cubic ZrN (2.5 GPa) was studied in MS2, where its density of states within about 0.2 eV of the Fermi level equals 0.320 states/eV per atom and its mean Fermi velocity equals 10.51 10⁵ m/s.
tetragonal ordered Sn₀.₂₅Si₀.₂₅Ge₀.₅ (P4̄m2) was studied in PET-OMAD-S (machine-learned potential), where its bulk modulus equals 60 GPa.
Within PBEsol, rock-salt CaS (Fm3̄m) is found to have a hole mass (harmonic mean over directions) of 0.469 m_e, a shear modulus (Hill average) of 41.85 GPa, a Young's modulus (Hill average) of 102.4 GPa, an elastic constant C11 of 138.7 GPa, an elastic constant C12 of 23.01 GPa and an elastic constant C44 of 33.63 GPa.
trigonal Ga₂AlN₃ (P3m1) ((0001) in-plane biaxial strain of +1%) was studied in r2SCAN, where its electron effective mass equals 0.21 m_e.